- Y-substituted polar orthorhombic ZrO2 with Y on 6.25% of cation sites and 1.56% of the O sites vacant to compensate it, (001) film, -1% biaxial strain, Zr30Y2O63 SQS cell, homogeneous polarization switching via the tetragonal phase: r2SCAN+rVV10 mean anion displacement relative to the cations 0.541 angstrom, average effective charge carried by an anion during switching -2.01 e
- amorphous indium-zinc oxide (1:1 In:Zn), In atom (bonded to 5 O; 3.80 Å from the defect) at an O vacancy (charge 0; the missing O was bonded to 1 In and 3 Zn; nearest metals In at 1.5 Å, Zn at 1.7 Å, Zn at 2.4 Å, Zn at 2.4 Å and In at 3.4 Å): DFT-r2SCAN (remark: such values missed their lab check, which had only other elements; a learned potential made the glass) C_Q (e²qQ/h) of ¹¹⁵In -138 MHz, EFG tensor asymmetry 0.30
- zinc-blende Si0.5Ge0.5, V_Ge-F_i, an ordered alloy, charge -2, spin 1/2, about Cs symmetry, nucleus: Si with 1 F at 1.62 Å and 3 Si at 2.33 to 2.34 Å, part of the defect, 4.12 Å from the atom with the most spin: DFT-HSE06 atomic spin population (Voronoi partitioning) 0.001 electrons, spin-up minus spin-down p occupation in the atom's PAW sphere 0.001 electrons
- RhSi [Pnma], B migration by the interstitial mechanism, in the slowest direction, along [010]: r2SCAN+rVV10 + harmonic transition-state theory on rescaled r2SCAN geometries and vibrations (remark: not checked against measurements) log10 of the diffusion coefficient in m²/s at 100 °C -27.0, log10 of the diffusion coefficient in m²/s at 400 °C -17.8, log10 of the diffusion coefficient in m²/s at 800 °C -13.5, apparent activation energy of the diffusion coefficient at 400 °C 1.53 eV, log10 D0 (D0 in m²/s, T = 400 °C) -6.3
- loss of one H atom from adsorbed CH2NH to the Co/Si-terminated CoSi2(110) surface, leaving CHNH* and H*: harmonic transition-state theory on RPBE//rev-vdW-DF2 lg(k_fwd/s⁻¹) at 200 °C 6.2, lg(k_fwd/s⁻¹) at 300 °C 7.4, lg(k_fwd/s⁻¹) at 400 °C 8.2, log10 of the reverse rate constant in s⁻¹ at 300 °C, per site at unit coverages 9.1, reactive sticking coefficient at 300 °C (log10) 0.0
- layered hexagonal GaN alloyed with In (4.17% of the cation sublattice), flat layers imposed, unstressed, disorder represented by a single Ga46In2N48 quasirandom cell: DFT-PBEsol (remark: not checked against measurements) unit-cell dimension a 3.323 angstrom, c lattice parameter 4.745 angstrom
- the aqueous oxidation of the Ge-Ge bond of Ge(GeH3)(OH)2-GeH3 (a cluster model of germanium) by peracetic acid with HF, 3 further explicit waters, etchant at 1 mol/L, its parts already together, multistep oxidation: PBE0-D3(BJ)/SMD//B3LYP-D4 (remark: this method missed its lab check; the change with temperature is unreliable; B3LYP-D4 and ωB97M-V disagree, so the saddle may be misplaced; ωB97M-V's barriers for Ge and SiGe are far above those from measured etch rates) base-10 logarithm of the per-bond Eyring rate in s⁻¹ at 80 °C and a pre-associated etchant concentration of 1 mol L⁻¹ 0.3
- α-cristobalite SiO2(101) with 4.9 single silanols per nm², band of the O-H stretch of hydrogen-bonded OH bonded to Si (one mode per cell) at the reacting site after the step Hf-O-H* + ZrCl4 → Hf-O-ZrCl3* + HCl (earlier: HfCl4 binds at O-H and loses Cl as HCl, then H2O replaces the grafted group's Cl with OH, releasing HCl (three times)), 1.6 nm² cell: rev-vdW-DF2 (remark: the product may have lower forms) mean length of the bonds involved in the stretch 0.986 angstrom
- SnO2(110) (rutile, fluorinated, 4.7 terminal + 4.7 bridging F per nm²) after 1:2 replacement of O by F at 0.8 O sites per nm², reaction O(surface) + 2 HF(g) → 2 F(surface) + H2O(g), lateral cell area of 1.29 nm²: r2SCAN+rVV10 (remark: not checked against measurements; a rebuilt layer, which a real surface needn't reach; sensitive to the slab's thickness) average reaction energy from zero to this coverage 0.16 eV
- dissociative electron ionisation of isolated HfF3(NH2) (products: HfF3, NH2⁺, 2 e⁻): ωB97M-V//ωB97X-D3(BJ) (remark: not checked against measurements) thermochemical threshold at 0 K 15.78 eV
- freestanding (100)-oriented film of θ-phase Al2O3 (C2/m, 6 cation layers thick), hkl for a 11.8 × 2.9 × 5.6 Å cell, 2×1 in-plane cell, +2 NH3 per face per 33 Å²: r2SCAN on r2SCAN+rVV10 geometries (remark: not checked against measurements; some molecules are loosely bound and turn easily; sensitive to the arrangement of H) absolute difference in E_vac between the top and bottom surfaces 0.00 eV
- w-AlN, S_N, charge state +1: DFT-r2SCAN (remark: such values missed their lab check) initial-state N 1s BE shift vs. the perfect crystal (avg. of 3 atoms, 3.1 Å from defect center) 0.45 eV, initial-state N 1s BE shift vs. the perfect crystal (avg. of 8 atoms, 3.2 Å from defect center) 0.55 eV, initial-state ΔBE(N 1s) vs. defect-free crystal (single atom at r = 4.9 Å from defect center) 0.69 eV
- an isolated pair of neutral Cd and Cs atoms, lowest electronic state found, head-on collision, by centre-of-mass energy: scalar-relativistic Hartree-Fock (remark: not checked against measurements) distance of closest approach at 1 eV 3.059 angstrom, distance of closest approach at 3 eV 2.522 angstrom, distance of closest approach at 10 eV 1.997 angstrom, distance of closest approach at 30 eV 1.616 angstrom, distance of closest approach at 100 eV 1.270 angstrom, distance of closest approach at 300 eV 1.006 angstrom
- amorphous mixed oxide of indium, gallium and zinc in the atomic proportions 3:1:2, 96 O atoms, quenched, defect-free, sample ID 6: DFT-r2SCAN (remark: such values missed their lab check; a learned potential made the glass) mean absolute C_Q(¹⁷O) (all sites) 2.95 MHz, mean absolute value of C_Q (e²qQ/h) for ¹⁷O at the 27 sites bound to 3 metal centres 4.39 MHz, mean absolute value of C_Q (e²qQ/h) for ¹⁷O at the 67 sites bound to 4 metal centres 2.39 MHz
- HfSiO4 [I41/amd], interstitial Ru, in the growth that favours it most, with chemical potentials relative to the elements of 0 eV for Ru: r2SCAN with HSE06 band edges (remark: a lower state may be missing; an unsure finite-size correction; not checked against measurements) E_f(q = +4, EF = E_VBM) -3.60 eV, E_f(q = +3, EF = E_VBM) -2.99 eV
- gaseous MoF3(NH2)⁻, quartet, anion of: amidotrifluoromolybdenum: ωB97X-D3(BJ) largest fluorine–molybdenum–nitrogen bond angle 137 deg
- SiBr3CH3 adsorbed on the Si-terminated (112) surface of tetragonal MoSi2: r2SCAN+rVV10//rev-vdW-DF2 (remark: the same calculation in rev-vdW-DF2 missed its lab check on binding energies) ΔG of adsorption at 200 °C and a pressure of 10 Pa, harmonic adsorbate model 0.74 eV, ΔG of adsorption at 300 °C and a pressure of 10 Pa, harmonic adsorbate model 1.00 eV, ΔG of adsorption at 400 °C and a pressure of 10 Pa, harmonic adsorbate model 1.25 eV
- CH on O-precovered Ru(0001) (11.8 O/nm²), simulation cell of 1.02 nm² in the surface plane: rev-vdW-DF2 net Bader charge of the adsorbate -0.25 e, adsorption-induced work function shift Δφ -0.25 eV, highest adsorbate normal-mode frequency (harmonic approximation) 3029 cm⁻¹
- BN [F-43m], vacancy of B, charge -3, atom: N with 3 B at 1.46 Å, 1.7 Å from the defect: r2SCAN ΔSCF (remark: such values missed their lab check) N 1s binding energy shift with respect to the pristine bulk -4.26 eV, initial-state contribution to the N 1s core-level shift relative to the perfect crystal -4.48 eV, final-state term of the N 1s CLS (referenced to the defect-free bulk) 0.22 eV
- C15 Al2Sc: rev-vdW-DF2 harmonic formation enthalpy at 298 K -0.495 eV atom⁻¹
- hydrogen interstitial defect in amorphous In-Ga-Zn oxide of metal composition In:Ga:Zn = 4:2:3, q = +1, hydroxyl site: O coordinated by Zn (2.04 Å), In (2.24 Å), In (2.25 Å), next O 1.63 Å away from H: DFT-r2SCAN (remark: a learned potential made the glass; this method's wavenumbers just missed their lab check) O-H stretching mode frequency (harmonic) 3052 cm⁻¹, O-H bond length 0.998 angstrom, Bader charge of the hydrogen atom 0.62 e
- CdTe [#216], cobalt on a cadmium site at a coherent twin boundary (CTB) on (111), rotational twin, charge state 0: PBEsol on r2SCAN geometries (remark: not checked against measurements) ΔE_seg (site adjacent to the fault plane, nearest position, negative = segregation favored) 0.026 eV, minimum segregation energy among sites near the fault, negative if attractive 0.002 eV
- gaseous InH2(NHtBu), name: (tert-butylamido)dihydridoindium: ωB97M-V without VV10//ωB97X-D3(BJ) (remark: not checked against measurements) orientationally averaged static electronic polarizability 14.8 Å^3
- reaction Co(acac)3(g) + Al(CH3CH(CH2)CH3)3(g) → CoAl(s) + 3 CH3C(CH2)CH3(g) + 3 CH3CCH(g) + 6 CO(g) + 6 H2(g), acac: acetylacetonate: ωB97M(2) with measured sublimation enthalpies and rev-vdW-DF2's formation energy of the solid (remark: the same calculation in ωB97M-V missed its lab check) reaction enthalpy at 298 K 12.62 eV
- bare W(110), imidazole adsorbed, 1.13 nm² cell, gas at 10 Pa: transition-state theory on rev-vdW-DF2//r2SCAN+rVV10 (remark: this method missed its lab check on desorption) log10 of the equilibrium fractional coverage by the intact molecule at 250 °C, ignoring reactions 0.0
- clean h-La2O3(0001) surface, C atom (in C2H6N; bonded to 3 H and N, and to La of the surface; C-N 1.47 Å, C-surface La 3.06 Å) of the adsorbed product of the step Hf(NMe2)4 → Hf(NMe2)3* + NMe2*, adsorption density 0.83 nm⁻²: r2SCAN ΔSCF on r2SCAN+rVV10 geometries (remark: not checked against measurements; the product may have lower forms) initial-state (IS) shift of the C 1s core-electron binding energy from that of C attached to 3 H and N in gaseous Hf[N(CH₃)₂]₄ 0.13 eV
- the gas-phase reaction In(allyl) → In + allyl: PBE0-D3(BJ) (remark: not checked against measurements; spin-orbit coupling is treated only roughly) bond dissociation enthalpy at 298 K 178.7 kJ/mol, entropy of reaction at 298 K and 1 bar 116 J/(mol K)
- β-N4Si3, B_Si-O_N, q = 0, N site (3 × Si, 1.73 Å): DFT-r2SCAN mean Bader charge on 2 Si atoms at 3.5 Å from the defect centre 3.08 e, mean Bader charge on 2 N atoms at 3.5 Å from the defect centre -2.32 e, mean Bader charge on 2 N atoms at 3.6 Å from the defect centre -2.31 e, Bader charge on a single N atom at 3.8 Å from the defect centre -2.32 e, Bader charge on a single N atom at 3.9 Å from the defect centre -2.32 e
- process e⁻ + GeF2(NH2)2 → GeF2(NH2) + NH2⁻ (dissociative attachment, gas phase): PBE0-D3(BJ)//ωB97X-D3(BJ) (remark: not checked against measurements) thermochemical threshold at 0 K 3.13 eV
- substitutional Sn at the Ru site 2.2 Å below the Ru/Si-terminated (110) surface of CsCl-type RuSi: RPBE on rescaled rev-vdW-DF2 geometries (remark: the same calculation in rev-vdW-DF2 missed its lab check on pure metals; metastable, as a structure with a displaced host atom lies over 1 eV lower) substitutional energy of Sn at the Ru site (reference states: crystalline α-Sn and Ru) 3.88 eV, impurity segregation energy, E(this site) − E(same site type 4.2 Å deep) -0.98 eV
- B2Hf [#191], Ru_B, chemical potentials bounded by the elemental phases or spontaneous vacancy formation, competing compounds not considered: DFT-r2SCAN (remark: not checked against measurements; may not be converged with the cell's size) Ru impurity formation energy in the Hf-rich limit, referenced to bulk Ru 4.49 eV, Ru impurity formation energy in the B-rich limit, referenced to bulk Ru 6.09 eV
- elementary step CHNH2* + * → CHNH* + H* on Rh(111): RPBE//rev-vdW-DF2 (remark: not checked against measurements) reaction energy for separately adsorbed reactants and products 0.01 eV